Computed values

SrMg2Se3 in #71; SG4; min. optical phonon freq. at Γ (imag. as negative) 39.28 cm⁻¹; relative permittivity εr (electronic contribution, averaged over directions) 6.572; direction-averaged n(0) 2.563
CsRbLi2BrCl3 in #8; PBEsol+D3(BJ); average volume per atom 26.8 Å3/atom
alpha-HgS, uniaxially strained by +0.75% along [0001]; evGW0@r2SCAN; calculated electronic band gap 2.51 eV [experiment: unstrained HgS (cinnabar (alpha), P3121): band gap = 2.1 eV (direct)]
LaYV2O8 in #119, external pressure of 12 GPa; DFT-r2SCAN; min. optical phonon freq. at Γ (imag. as negative) -90.23 cm⁻¹; relative permittivity εr (electronic contribution, averaged over directions) 4.105; direction-averaged n(0) 2.026; extraordinary minus ordinary refractive index 0.176
rhombohedral KNbO3 in #160; TASK; calculated electronic band gap 3.19 eV
CsK2Cu3As2 in #166; DFT-PBEsol; electron effective mass m* 0.30 m0
monoclinic Nb6C5 in C2/m; vdW-DF3-opt2; density of states within about 0.4 eV of the Fermi energy 0.358 states/eV per atom
PbSnS2 in #8; revTPSS; calculated electronic band gap 0.49 eV [experiment: PbSnS2 (Pnma): optical gap = 1.05 eV]
CsLiGeF6 in #149, +3% biaxial strain parallel to (0001), zero out-of-plane strain; SevenNet-l3i5 (machine-learned potential) (remark: without LO-TO splitting); maximum zone-center phonon frequency (no LO-TO splitting) 554 cm⁻¹
CaCd2GaAl in #5; BEEF-vdW; calculated electronic band gap 0.00 eV
NdRh2Pt3 in #65; PBEsol+U (remark: doubtful); density of states within about 0.4 eV of the Fermi energy 0.776 states/eV per atom
MoTi2SiC4 in P3m1; DFT-r2SCAN; min. optical phonon freq. at Γ (imag. as negative) 99.04 cm⁻¹
WPt in Amm2; DFT-PBEsol; min. optical phonon freq. at Γ (imag. as negative) 116.1 cm⁻¹
Sc2In2S in #166; optPBE-vdW; enthalpy of formation -0.95 eV per atom
AuBiF4 in #141; r2SCAN+D4; average volume per atom 15.4 Å3/atom
Cu3Se2 in #155; AM05; density of states within about 0.4 eV of the Fermi energy 0.670 states/eV per atom